Formula	Space group	System	Method	Result
Rb7Mg3Os2Ta2O12F9	P4/nmm	-	r2SCAN	mean atomic volume 13.0 Å³/atom
Cu2CdO2	I41/amd	-	r2SCAN+U+rVV10	calculated E_gap 0.64 eV
SnPO3Cl3	C2/m	-	r2SCAN	total magnetic moment per atom 0.00 Bohr magnetons per atom
AuTaO4	P4_2/mcm	-	r2SCAN	calculated E_gap 1.92 eV
Y2Tc2O7	Fd-3m	-	r2SCAN	total magnetic moment per atom 0.00 Bohr magnetons per atom
BaGa2MoS6	P2_1	-	r2SCAN	mean atomic volume 25.4 Å³/atom
Nb2MnAl5	P-4m2	double counting: fixed, bands: r2scan, kelvin: 600	r2SCAN+DMFT at 600 K with a fixed double counting, paramagnetic	Eg (DMFT, paramagnetic) 0.0 eV; largest long-lived local moment along one axis in paramagnetic DMFT 2.80 Bohr magnetons; largest DMFT instantaneous local moment m_inst along the spin quantisation axis 3.15 Bohr magnetons
TaMo2C2	P2_1/c	-	r2SCAN	calculated density 11.04 g/cm^3; energy above the convex hull of competing phases 28 meV/atom; cohesive energy 7.22 eV atom⁻¹; total density of states (TDOS) at EF 0.44 per eV per atom